Calculated properties

| Crystal | Space group | System | Functional | Result |
|---|---|---|---|---|
| UBiTe | P4/nmm | (100) surface, 4.3 Å film | GGA-PBEsol | magnetic moment 0.98 μB per atom |
| Hf-Sn compound Hf2Sn | I4/mmm, tetragonal | (001) face, 9.6 Å film | rev-vdW-DF2 | density of states within about 0.2 eV of the Fermi level 1.477 states/eV per atom |